[ωB97M-V//r²SCAN+rVV10] CF3COOH adsorbed on β-Si3N4(0001) with 6.0 NH2 and 6.0 NH per nm², coverage 0.67 per nm², reacted: split into C2O2F3 (unbound) and H (on N), 1 O-H bond opened (remark: not checked against measurements): E_ads for reactive adsorption from the gas phase (negative if exothermic) = -1.09 eV
[r²SCAN+rVV10] bare molybdenum(110), reaction [C2H5O]* + Mo(NtBu)2(NMe2)2 → NMe2* + [C2H5O]Mo(NtBu)2(NMe2) (Mo(NtBu)2(NMe2)2 = bis(tert-butylimido)bis(dimethylamido)molybdenum) at a full inhibitor layer of ethanol (bound by EtOH → C2H5O* + ½ H2; 5.9 per nm²), less one molecule per cell,, surface cell area 1.54 nm² (remark: not checked against measurements; a lower path may exist; an unconfirmed saddle; the reference layer relaxed to a lower form): TS energy relative to separated reactants = 1.96 eV, activation barrier from the adsorbed state = 2.72 eV
[PBEsol] α-cristobalite SiO2(101) with a single-silanol density of 4.9 nm⁻², band of the umbrella of CH3 bonded to N (4 modes per cell) at the reacting site before the step O-Hf(C5H5)(NMe2)2* → O-HfH(C5H5)(NMe2)* + MeN=CH2 (earlier: HfCp(NMe2)3 binds at O-H and loses NMe2 as HNMe2), 1.6 nm² surface cell (remark: not checked against measurements): IR intensity per cell with the field normal to the surface = 9.8 km/mol
[ωB97M-V//ωB97X-D3(BJ)] gaseous AlMe(iPr)⁻, anion of: isopropyl(methyl)aluminium: 2S+1 (ground state) = 1
[r²SCAN + Boltzmann transport with a constant mean free path] GaPtZr [P-62c], structure optimized with r2SCAN (remark: this method missed its lab check; so anisotropic that a polycrystal's value can lie far from the mean): 295 K Hall concentration (unsigned, from the mean Hall coefficient) = 0.655 ×10²² cm⁻³, Hall mobility per nanometre of carrier mean free path (T = 295 K) = 2.47 cm² V⁻¹ s⁻¹
[PBEsol + dilute-defect thermodynamics] palladium monosilicide (PdSi) [Pnma], off-stoichiometric, +0.2 at.% Pd (remark: the same calculation in r2SCAN missed its lab check on diffusion in compounds; a lower path may exist): Arrhenius activation energy of Db for the Si antisite-vacancy pair at 300 °C, including defect formation and migration = 6.25 eV, effective Ea of diffusion by the divacancy mechanism at 300 °C, b direction, sum of formation and migration energies = 2.55 eV
[PBEsol on rescaled r²SCAN geometries] ruthenium aluminide (RuAl) [Pm-3m], freestanding 1.05 nm (110) film, 5-atomic-layer slab, ordered H adsorption on the top side at a coverage of 7.9 × 10¹⁴ atoms/cm², conduction along [1-10] at 300 K (remark: not checked against measurements; functionals differ widely on its moments): Sharvin conductance per width GSh/W at a Fermi-level offset of -0.2 eV = 13.2 G₀/nm, Sharvin conductance per width GSh/W at a Fermi-level offset of -0.1 eV = 11.6 G₀/nm, Sharvin conductance per width GSh/W at a Fermi-level offset of +0.1 eV = 8.72 G₀/nm, Sharvin conductance per width GSh/W at a Fermi-level offset of +0.2 eV = 7.84 G₀/nm
[BEEF-vdW on rescaled rev-vdW-DF2 geometries] Sb substituting for one Ta atom at a depth of 1.3 Å in Al-terminated Al3Ta(110), Sb displaced from the lattice site after relaxation (remark: the same calculation in rev-vdW-DF2 missed its lab check on pure metals): substitutional impurity formation energy (μ_Sb set by gaseous SbH3 minus 3/2 H2, μ_Ta by bulk solid Ta) = 0.55 eV, solute segregation energy (zero at the corresponding site 4.0 Å deep, negative where this site is more stable) = -1.21 eV
[r²SCAN on r²SCAN+rVV10 geometries] clean (0001) surface of ruthenium, surface Ru atom (bonded to 9 Ru, and to Ti of the adsorbate; level with the adsorbate-free surface's top heavy atom; one of 2 alike) beside the adsorbed product of the step TiCl3* → TiCl2* + Cl* (earlier: TiCl4 dissociates at its bond to Cl), adsorbate coverage of 0.99 per nm² (remark: the product may have lower forms): ground-state QTAIM charge of Ru = -0.30 e, final-state partial charge on Ru from Bader analysis, including the charge of the core hole = -0.56 e
[TASK on r²SCAN geometries] SiGe (F-43m) with Pb on 6.25% of the Ge sites (1.5×10²¹ cm⁻³), ordered alloy, periodic array of neutral dopants, at the undoped r2SCAN lattice, no spin-orbit coupling (remark: not checked against measurements): free-carrier-to-dopant ratio n_free/N_dop (carriers in host bands) = 0.00
[PBE0-D3(BJ)/SMD//B3LYP-D4] the aqueous cleavage of the Si-O bond of Si(NH2)3-OSiH3 (a cluster model of silicon oxynitride) by acid hydrolysis with H3O⁺, 3 further explicit waters, etchant at 1 mol/L, an alternative to the lowest path found, associative path (remark: this method missed its lab check): Gibbs free energy of activation ΔG‡ at 25 °C for the greatest climb from the reactants or any previously reached minimum = 98.6 kJ/mol
[ωB97M-V//ωB97X-D3(BJ)] the gas-phase dissociation HfCl4⁻ → HfCl3 + Cl⁻ (remark: not checked against measurements): 0 K dissociation energy = 2.81 eV